Computed values

anatase TiO2 in I41/amd, Fe on Ti's site, net spin 4 μB at charge +2 and 3 μB at charge +1 by hybrid DFT (HSE06) (remark: the same atoms are lower as another defect; the spin is unsure) -> mass-weighted lattice relaxation ΔQ between the +2 and +1 charge states 2.20 amu^½ Å, maximum atomic displacement between charge states +2 and +1 0.22 Å
β-Si3N4, oxygen in an interstitial position complexed with a phosphorus-for-silicon substitution, net spin 0 μB at charge +1 and 1 μB at charge 0, in a metastable form at charge +1 by DD-r2SCAN (remark: it has rearranged away from the named sites; the pair isn't bound at some charges) -> mass-weighted lattice relaxation ΔQ between the +1 and 0 charge states 3.98 amu^½ Å, maximum atomic displacement between charge states +1 and 0 0.74 Å
bixbyite In2O3 in Ia-3, selenium-for-oxygen substitution, net spin 1 μB at charge +3 and 0 μB at charge +2, in a metastable form at charge +2 by DD-r2SCAN (remark: it has rearranged away from the named sites; one charge is never the lowest (negative U)) -> mass-weighted lattice relaxation ΔQ between the +3 and +2 charge states 5.60 amu^½ Å, maximum atomic displacement between charge states +3 and +2 0.38 Å
zircon-type HfSiO4, tin-for-hafnium substitution, net spin 1 μB at charge -1 and 0 μB at charge -2 by DFT (r2SCAN) (remark: one charge is never the lowest (negative U)) -> mass-weighted lattice relaxation ΔQ between the -1 and -2 charge states 2.06 amu^½ Å, maximum atomic displacement between charge states -1 and -2 0.12 Å
alpha-Al2O3 in R-3c, C on Al's site next to a vacancy of O, net spin 1 μB at charge -2 and 0 μB at charge -3, in a metastable form at charge -2 by HISS (remark: it has rearranged away from the named sites; the same atoms are lower as another defect; one charge is never the lowest (negative U); a lower electronic state was found) -> mass-weighted lattice relaxation ΔQ between the -2 and -3 charge states 7.59 amu^½ Å, maximum atomic displacement between charge states -2 and -3 1.07 Å
monoclinic HfO2 in P21/c, C on O's site next to a vacancy of O, on the O site with 4 Hf neighbours at a mean 2.20 Å and the O site with 3 Hf neighbours at a mean 2.08 Å, net spin 1 μB at charge +1 and 0 μB at charge 0 by DFT (r2SCAN) (remark: one charge is never the lowest (negative U)) -> mass-weighted lattice relaxation ΔQ between the +1 and 0 charge states 2.94 amu^½ Å, maximum atomic displacement between charge states +1 and 0 0.11 Å
vacancy on a Se site near the hexagonal BN/monolayer WSe2 interface, 1.6 Å into the monolayer WSe2 from interface 2, at a site bonded to 3 W by HSE06+D3(BJ) (remark: one site in one model; one charge is only metastable; includes a wider rearrangement of the stack; not converged with the cell's size; this method missed its lab check; includes rebonding) -> 1D configuration coordinate offset ΔQ, charge states -1/-2 28.5 amu^½ Å
diamond-cubic Ge in Fd-3m, B on Ge's site next to S on Ge's site, net spin 0 μB at charge +1 and 1 μB at charge 0 by DD-r2SCAN -> mass-weighted lattice relaxation ΔQ between the +1 and 0 charge states 3.47 amu^½ Å, maximum atomic displacement between charge states +1 and 0 0.26 Å
wurtzite GaN, native nitrogen interstitial complexed with a scandium-for-gallium substitution, net spin 2 μB at charge +1 and 1 μB at charge 0 by DFT (r2SCAN) -> mass-weighted lattice relaxation ΔQ between the +1 and 0 charge states 2.40 amu^½ Å, maximum atomic displacement between charge states +1 and 0 0.23 Å
B4 ZnO, molybdenum-for-zinc substitution, net spin 1 μB at charge +3 and 2 μB at charge +2 by hybrid DFT (HSE06) -> mass-weighted lattice relaxation ΔQ between the +3 and +2 charge states 2.66 amu^½ Å, maximum atomic displacement between charge states +3 and +2 0.19 Å
O_i near the a-Al2O3/a-InGaZnO4 interface, 3.0 Å into the amorphous InGaZnO4 from interface 2, bonded to 1 In + 1 O + 1 Zn at charge 0, bonded to 1 Al + 2 In + 1 Zn at charge -2 by hybrid DFT (HSE06) (remark: one site in one model; includes a wider rearrangement of the stack; not converged with the cell's size; its depth differs with its charge; this method missed its lab check; includes rebonding) -> 1D configuration coordinate offset ΔQ, charge states 0/-2 23.3 amu^½ Å
rutile GeO2 in P42/mnm, Zn on Ge's site, net spin 2 μB at charge 0 and 1 μB at charge -1, in a metastable form at charge 0 by HISS -> mass-weighted lattice relaxation ΔQ between the 0 and -1 charge states 3.46 amu^½ Å, maximum atomic displacement between charge states 0 and -1 0.23 Å
β-Ga2O3 in C2/m, Au on Ga's site, on the Ga site with 6 O neighbours at a mean 2.00 Å, net spin 0 μB at charge +2 and 1 μB at charge +1 by hybrid DFT (HSE06) -> mass-weighted lattice relaxation ΔQ between the +2 and +1 charge states 2.15 amu^½ Å, maximum atomic displacement between charge states +2 and +1 0.24 Å
zinc-blende SiC, boron-for-silicon substitution, net spin 1 μB at charge 0 and 0 μB at charge -1 by hybrid DFT (HSE06) -> mass-weighted lattice relaxation ΔQ between the 0 and -1 charge states 1.83 amu^½ Å, maximum atomic displacement between charge states 0 and -1 0.36 Å
diamond cubic Si, substitutional zinc complexed with substitutional antimony, net spin 1 μB at charge 0 and 0 μB at charge -1 by hybrid DFT (HSE06) -> mass-weighted lattice relaxation ΔQ between the 0 and -1 charge states 1.34 amu^½ Å, maximum atomic displacement between charge states 0 and -1 0.08 Å
monoclinic InGaZnO4 in P2/m, vacant gallium site complexed with a tin-for-gallium substitution, with its cations ordered, net spin 1 μB at charge +1 and 2 μB at charge 0, in a metastable form at charge +1 by DD-r2SCAN (remark: may be a broken-symmetry spin state; one charge is never the lowest (negative U); the spin is unsure) -> mass-weighted lattice relaxation ΔQ between the +1 and 0 charge states 3.00 amu^½ Å, maximum atomic displacement between charge states +1 and 0 0.15 Å
an O vacancy near the interface of Al2O3 on As-terminated In0.5Ga0.5As(001), 5.2 Å into the amorphous Al2O3 from interface 1, the upper As-terminated (001) face of In0.5Ga0.5As against Al2O3, at a site bonded to 3 Al by hybrid DFT (HSE06) (remark: one site in one model; one charge is only metastable; the glass itself may hold the carrier; not converged with the cell's size; a lower structure may be missing; this method missed its lab check; includes rebonding) -> 1D configuration coordinate offset ΔQ, charge states +2/0 14.6 amu^½ Å
cubic Y2O3 in Ia-3, F on O's site, net spin 1 μB at charge 0 and 0 μB at charge -1, in a metastable form at charge 0 by hybrid DFT (HSE06) (remark: it has rearranged away from the named sites) -> mass-weighted lattice relaxation ΔQ between the 0 and -1 charge states 1.98 amu^½ Å, maximum atomic displacement between charge states 0 and -1 0.17 Å
W_Si close to the SiO2–Si3N4 interface, 1.2 Å into the amorphous SiO2 from interface 2, at a site bonded to 1 N + 3 O by hybrid DFT (HSE06) (remark: one site in one model; includes a wider rearrangement of the stack; not converged with the cell's size; this method missed its lab check; includes rebonding) -> 1D configuration coordinate offset ΔQ, charge states 0/-2 17.0 amu^½ Å
zinc-blende ZnS in F-43m, Sc on Zn's site, net spin 0 μB at charge +1 and 1 μB at charge 0 by DD-r2SCAN -> mass-weighted lattice relaxation ΔQ between the +1 and 0 charge states 1.64 amu^½ Å, maximum atomic displacement between charge states +1 and 0 0.08 Å
alpha-quartz SiO2 in P3221, Ge on Si's site next to a vacancy of O, net spin 0 μB at charge 0 and 1 μB at charge -1 by DD-r2SCAN (remark: the same atoms are lower as another defect) -> mass-weighted lattice relaxation ΔQ between the 0 and -1 charge states 6.03 amu^½ Å, maximum atomic displacement between charge states 0 and -1 0.50 Å
ordered Hf0.5Zr0.5O2 in Pc, hydrogen in an interstitial position complexed with a vacant oxygen site, on the O site with 1 Hf + 2 Zr neighbours at a mean 2.11 Å, net spin 0 μB at charge -1 and 1 μB at charge -2, in a metastable form at charge -1 by hybrid DFT (HSE06) -> mass-weighted lattice relaxation ΔQ between the -1 and -2 charge states 3.12 amu^½ Å, maximum atomic displacement between charge states -1 and -2 0.24 Å
interstitial O near the interface of amorphous SiO2 on amorphous InGaZnO4 (model 2), 4.0 Å into the amorphous InGaZnO4 from interface 2, bonded to 2 In + 1 Zn at charge +2, bonded to 2 In + 1 Zn at charge -2 by hybrid DFT (HSE06) (remark: one site in one model; the glass itself may hold the carrier; the defect moves or rebonds away from this site; not converged with the cell's size; this method missed its lab check; includes rebonding) -> 1D configuration coordinate offset ΔQ, charge states 0/-2 17.4 amu^½ Å
interstitial O near the interface of HfO2 on Ge(001), 0.5 Å into the Ge from interface 1, the upper (001) face of Ge against HfO2, bonded to 2 Ge at charge +2, bonded to 1 Ge + 1 Hf at charge -2 by hybrid DFT (HSE06) (remark: one site in one model; one charge is only metastable; includes a wider rearrangement of the stack; not converged with the cell's size; this method missed its lab check; includes rebonding) -> 1D configuration coordinate offset ΔQ, charge states +1/0 6.1 amu^½ Å